Calculated properties

We ran SevenNet-0 (machine-learned potential) on tetragonal intermetallic Mg2Y (I4_1/amd, #141) and found that its polycrystalline shear modulus in the Voigt-Reuss-Hill approximation is 9.28 GPa, its VRH-averaged elastic modulus E is 25.73 GPa, its second-order elastic constant C11 is 41.78 GPa, its second-order elastic constant C12 is 37.97 GPa, its second-order elastic constant C13 is 34.19 GPa and its second-order elastic constant C33 is 44.13 GPa.

When Cu5CoPt2Ni6 (Cm) is calculated with PET-OMat-S (machine-learned potential), the polycrystalline shear modulus in the Voigt-Reuss-Hill approximation is 61.18 GPa, the VRH-averaged elastic modulus E is 164.7 GPa, the highest zone-center phonon frequency of the computed cell is 270.5 cm⁻¹, the ν (Hill average) is 0.346, the polycrystalline longitudinal sound velocity is 4.843 km s⁻¹ and the polycrystalline shear wave velocity is 2.349 km s⁻¹.